Computed values

surface reaction Al(C₂H₅)I₂* → AlI₂* + C₂H₅* on η2 CuAl(001) (Al/Cu termination, b < c < a setting) / r²SCAN+rVV10//rev-vdW-DF2 (remark: this method puts whole depositions too far uphill) / reaction energy with each species adsorbed separately: 0.16 eV